silanol-terminated SiO2 (α-cristobalite, (101) face) with 4.9 single ≡Si–OH sites per nm², C atom (in C4H9Cl2HfO; bonded to O and 3 C) of the adsorbed product of the step O-HfCl3* + tBuOH → O-HfCl2(OtBu)* + HCl (earlier: HfCl4 binds at O-H and loses Cl as HCl), coverage 0.61 × 10¹⁴ cm⁻² by PBEsol ΔSCF on r²SCAN+rVV10 geometries (remark: not checked against measurements; the product may have lower forms) => core-level C 1s binding-energy shift (relative to C bonded to O and 3 C in gaseous tBuOH) -0.21 eV
clean Ru(0001), C atom (bonded to 3 H and Si; one of 3 alike) of intact adsorbed trimethyl(pyrrolidino)silane, coverage 0.99 × 10¹⁴ cm⁻² by RPBE ΔSCF on r²SCAN+rVV10 geometries (remark: not checked against measurements; the hole is probably overscreened in this small cell; a charge-transfer final state, so the main line may lie higher) => core-level C 1s binding-energy shift (relative to C bonded to 3 H and Si in gaseous SiMe3(NC4H8), after adding the adsorbate-free surface's work function) 0.35 eV